Q: What does HSE06 give for a substitutional Ir impurity at the Zr site (IrZr) in baddeleyite (zirconia) (charge -2, spin 1/2, about C1 symmetry, nucleus: Zr with 7 O at 2.05 to 2.34 Å, 3.63 Å from the atom with the most spin) (remark: hardly checked against measurements for such a metal; this charge is never the stable one; the isotropic part lacks core polarization)?
A: The axial ⁹¹Zr hyperfine coupling b (A∥ = a + 2b) is -1.39 MHz.